Simulation summary

hydroxylated ($\bar{1}$11) surface of monoclinic HfO$_{2}$ with 2.3 terminal and 2.3 bridging OH groups per nm², F atom (bonded to C, and to Hf of the surface) of intact adsorbed CF2, adsorbed at a surface density of 0.76 × 10¹⁴ per cm²; r2SCAN+rVV10 (remark: at best metastable, as a reacted form is lower; a bond of the surface opens); F-C bond distance: 1.43 angstrom; interatomic distance of the F-Hf bond (adsorbate to substrate): 2.61 angstrom; vertical position with respect to the top non-H surface atom prior to adsorption: 0.6 angstrom